Simulation summary

Calculations on the band of the antisymmetric Mo-Cl stretch of Cl bonded to Mo (the lower in wavenumber of 2 such; one mode per cell) at the reacting site before the step O-MoCl4* + NH3 → O-MoCl3(NH2)* + HCl (earlier: MoCl5 binds at O-H and loses Cl as HCl) on (101)-oriented alpha-cristobalite SiO<sub>2</sub> with 4.9 Q3 Si-OH surface sites per nm² (lateral cell size 1.6 nm²) with DFT-PBEsol (remark: such values missed their lab check in r2SCAN+rVV10; less sure, as it couples to atoms that were held) yield a harmonic wavenumber of 384 cm-1. With ωB97X-D3(BJ), we obtain for gaseous GeBr3⁺ (singlet, cation of: tribromogermyl radical) a harmonic wavenumber (mode 1 of 6 in ascending order) of 94 cm-1, a harmonic wavenumber (mode 2 of 6 in ascending order) of 95 cm-1, a harmonic wavenumber (mode 3 of 6 in ascending order) of 122 cm-1, a harmonic wavenumber (mode 4 of 6 in ascending order) of 270 cm-1, a harmonic wavenumber (mode 5 of 6 in ascending order) of 422 cm-1 and a harmonic wavenumber (mode 6 of 6 in ascending order) of 423 cm-1. With rev-vdW-DF2, we obtain for the band of the bend of SiH bonded to three Si (2 modes per cell) at the reacting site after the step SiH4(g) → SiH3* + H* (at two bonded surface atoms (bare Si and bare Si)) on otherwise hydrogen-terminated Si(110) surface (lateral cell size 1.3 nm²) (remark: the product may have lower forms) a harmonic wavenumber (intensity-weighted mean) of 611 cm-1. With rev-vdW-DF2, we obtain for the band of the N-H stretch of weakly hydrogen-bonded NH2 bonded to Hf and Si (the lower in wavenumber of 2 such; one mode per cell) at the reacting site after the step N-HfCl3* + NH3 → N-HfCl2(NH2)* + HCl (earlier: HfCl4 binds at N-H and loses Cl as HCl) on (0001)-oriented β-Si<sub>3</sub>N<sub>4</sub> with 6.0 NH<sub>2</sub> and 6.0 NH surface species per nm² (lateral cell size 1.5 nm²) (remark: such values missed their lab check in r2SCAN+rVV10; the product may have lower forms) a harmonic wavenumber of 3247 cm-1. Calculations on the band of the bend of OH bonded to two Hf (the higher in wavenumber of 2 such; 2 modes per cell) at the reacting site before the step O-H* + HfCl4 → O-HfCl3* + HCl on hydroxylated m-HfO<sub>2</sub>(-111) with 2.3 terminal and 2.3 bridging OH groups per nm² (lateral cell size 1.3 nm²) with DFT-PBEsol (remark: such values missed their lab check in r2SCAN+rVV10) yield a harmonic wavenumber (intensity-weighted mean) of 1138 cm-1. Calculations on gaseous PS2⁻ (singlet, anion of: phosphorus disulfide) with ωB97X-D3(BJ) yield a harmonic wavenumber (mode 1 of 3 in ascending order) of 255 cm-1, a harmonic wavenumber (mode 2 of 3 in ascending order) of 621 cm-1 and a harmonic wavenumber (mode 3 of 3 in ascending order) of 687 cm-1. With HSE06 at r2SCAN's lattice, we obtain for Si<sub>N</sub> in wurtzite gallium nitride (#186) (charge 0, Cs but nearly C3v symmetry, local vibrational mode: the 2nd highest of 3, in a phonon gap) (remark: its lab check passed, but had no case like this) a harmonic wavenumber of 459 cm-1. With RPBE at r2SCAN's lattice, we obtain for the O<sub>i</sub>–C<sub>Al</sub> pair in α-aluminum oxide (charge -3, C1 symmetry, local vibrational mode: the 3rd highest of 3) (remark: its lab check passed, but had no case like this) a harmonic wavenumber of 985 cm-1.